Simulation summary

LAK run on ZrAgZn (#187) finished: volume = 19.0 A^3/atom
r2SCAN run on TlScF6 (#148) (remark: doubtful: two programs disagree under PBEsol) finished: length of lattice vector a = 5.369 angstrom, unit cell dimension c = 14.71 angstrom
PET-OMAD-S+D3(BJ) (machine-learned potential) run on CdHgMg5S7 (#160) finished: shear modulus (VRH average) = 15.30 GPa, VRH Young's modulus = 42.35 GPa, c11 = 86.36 GPa, c12 = 50.88 GPa, c13 = 45.26 GPa, c33 = 90.51 GPa
HSE06 run on Ga2PSb (#160) finished: calculated bandgap = 0.19 eV
PBEsol run on InGaBAlP4 (#6), under uniaxial strain of -2.4% in the [001] direction finished: volume = 18.8 A^3/atom
PBEsol run on ZrTiMoN3 (Imm2) finished: electronic density of states near the Fermi level (within about 0.2 eV) = 0.434 states/eV per atom, intraband plasma frequency ωp (isotropic average) = 5.127 eV, (ρλ)_avg over directions = 9.288 10⁻¹⁶ Ω m²
r2SCAN run on In3SbAs2 (#119) finished: lowest zone-centre optic mode frequency (negative when imaginary) = 43.64 1/cm, directionally averaged lattice thermal conductivity κL at 300 K = 12.96 W/m-K, κ_lat ⊥ c at 300 K = 14.05 W/m-K, κL along the c axis at 300 K = 10.79 W/m-K, average κL at 300 K (isotopically pure) = 13.00 W/m-K
r²SCAN+rVV10+SOC run on TaNb3Mo2C3 (P3m1) finished: heat of formation = -0.49 eV atom⁻¹
LDA run on CdGa2O4 (cadmium gallate) (#111) finished: volume = 13.9 A^3/atom
MS-B86bl run on HfAu (#129) finished: volume = 19.0 A^3/atom
MS2 run on K2AlH5 (#123) finished: volume = 15.3 A^3/atom
AFQMC run on RbKCl2 (#225) finished: volume = 27.8 A^3/atom
r2SCAN run on W2TiSi2C5 (R3m), +3% uniaxial strain along [0001] finished: electronic density of states near the Fermi level (within about 0.2 eV) = 0.328 states/eV per atom, E(ε) − E(0) = 11.41 meV atom⁻¹, axial stress under uniaxial loading (tensile positive) = 10.37 GPa
PET-OMAD-S+D3(BJ) (machine-learned potential) run on HfZr2S2Se4 (P3m1), +1.5% biaxial strain in the (0001) plane, other dimensions held finished: lowest zone-centre optic mode frequency (negative when imaginary) = 28.15 1/cm
rVV10 run on In2Ga2STeSe2 (Pm) finished: volume = 29.0 A^3/atom
PBEsol run on MoCu2 (I4/mmm) (remark: without LO-TO splitting) finished: highest phonon wavenumber at q = 0 (without LO–TO splitting) = 236 1/cm